DFT results

WMoN2 in P3m1, trigonal by SCAN (remark: doubtful: it includes the strain energy of another functional's geometry) → energy relative to the P-6m2 order with 12% unlike pairs -1.506 meV/atom
NbMo3N4 in P-6m2, hexagonal, P-6m2 chemical order, 6% hetero-pairs by SCAN (remark: doubtful: it includes the strain energy of another functional's geometry) → energy relative to the P-6m2 order with 12% unlike pairs -0.454 meV/atom